Computed values

r2SCAN+U gives CuMgAs2O7 (space group P21/c) an E_above_hull of 2 meV/atom and a mass per unit volume of 4.40 g/cm3.

r2SCAN with spin–orbit coupling predicts that C17H17NO2S (space group P21) has a spin splitting ΔEVB of 0.00 meV and a conduction-band spin splitting Δc of 0.00 meV.

r2SCAN+rVV10 predicts that Sr4Te3I2 (space group C2/m) has an average volume per atom of 41 Å3/atom.

r2SCAN predicts that Sc2Co2Zn (space group C2/c) has a maximum spin moment within an atomic sphere of 0.88 μB and a stabilization energy of the best altermagnetic state over the best competing magnetic state of -1.0 meV per magnetic atom.

r2SCAN gives BaMg₂RhZn (space group P4/mmm) a mean Ba Bader volume of 30.8 Å^3, a mean Mg Bader volume of 11.8 Å^3, a mean Rh Bader volume of 47.8 Å^3 and a mean Zn Bader volume of 24.7 Å^3.

r2SCAN+rVV10 predicts that Nb₂PS₁₀ (space group P2₁2₁2) has an elastic stiffness constant C44 of 5.9 GPa, an elastic stiffness constant C55 of 12.8 GPa and an elastic stiffness constant C66 of 11.8 GPa.

r2SCAN+rVV10 gives C₆H₆S₆ (space group P2₁/c) an elastic stiffness constant C11 of 29.5 GPa, an elastic stiffness constant C12 of 7.1 GPa, an elastic stiffness constant C13 of 6.8 GPa, an elastic stiffness constant C22 of 24.3 GPa, an elastic stiffness constant C23 of 11.1 GPa and an elastic stiffness constant C33 of 22.8 GPa.

r2SCAN gives La₄CrGa₁₂ (space group Im3̄m) a La 5d projected DOS at the Fermi level (states/eV per La atom) of 0.45, a La 4f projected DOS at the Fermi level (states/eV per La atom) of 0.11, a Cr 3d projected DOS at the Fermi level (states/eV per Cr atom) of 0.33, a Ga 4s projected DOS at the Fermi level (states/eV per Ga atom) of 0.059 and a Ga 4p projected DOS at the Fermi level (states/eV per Ga atom) of 0.27.

r2SCAN predicts that NiRhPt₂ (space group P4/mmm) has an imaginary dielectric function ε2 (interband only) at 3 eV of 14 and an imaginary dielectric function ε2 (interband only) at 5 eV of 5.1.

r2SCAN predicts that Pt₃CuAs₈ (space group R3̄) has a L* (CIELAB colour) of 77, a color coordinate a* of 1, a b* value of -2 and a CIE 1976 a,b chroma of 2.

r2SCAN predicts that Ba₃Mg₇Ga₄ (space group C2/m) has a real relative permittivity (n² − k²) at 633 nm of -5.6 and an ε2 at 633 nm of 16.

r2SCAN gives Ca₉Sn₃N₂ (space group P3̄m1) a bulk elastic modulus of 44 GPa.